Computed values

At the PBEsol+DMFT level, Cr(In)^× in Cr4InAlC2 (space group P-6m2) (simulation box of 32 atoms) shows a maximum long-time d-shell magnetic moment in the paramagnetic phase of 3.703 μ_B and a maximum instantaneous local moment of a d shell of 3.912 μ_B. At the PBEsol+DMFT level, Co2NiPt7Cu6 (space group P1) shows a maximum long-time d-shell magnetic moment in the paramagnetic phase of 1.373 μ_B, a maximum instantaneous local moment of a d shell of 1.800 μ_B and a ratio of the quasiparticle effective mass to the band mass of 2.251.